Simulation summary

compound, case, functional, remark, "mean ICOHP per F-Zr bond, added F with 2 Zr neighbors [eV]", average F–Zr ICOBI of added F atoms coordinated to 2 Zr
"ZrN(100) surface carrying 28.6 adsorbed fluorine atoms per nm², with no adsorbates beforehand", 0.84 nm² cell, r²SCAN+rVV10, "a rebuilt layer, which a real surface needn't reach; from a provisional projection; its electronic state is in doubt; the slab may be too thin", -3.72, 0.41
reorganized form of the bare monoclinic ZrO2 (001) facet after removal of 8.4 O/nm² and addition of 2 F in place of each, 1.07 nm² cell, r²SCAN+rVV10, "a rebuilt layer, which a real surface needn't reach; from a provisional projection", -3.92, 0.42